DFT results

formula; case; theory; remark; local moment on the Hf atom (charge +3, in its PAW sphere) [μB]
zircon (ZrSiO₄); hafnium on the silicon site; DFT-r2SCAN; this charge state isn't settled; -0.01